Q: What does r2SCAN give for a Ti_Ni substitutional defect at the Σ5 (310)[001] symmetric tilt GB in NiSi2 (fluorite) (ground-state solute position, one solute per 0.92 nm² of boundary)?
A: The shortest Ti–Si interatomic distance involving the solute is 2.45 Å, the shortest Ti–Ni interatomic distance involving the solute is 2.74 Å, the Bader charge of the Ti solute is 1.25 e and the Ti solute Voronoi volume is 13.1 Å3.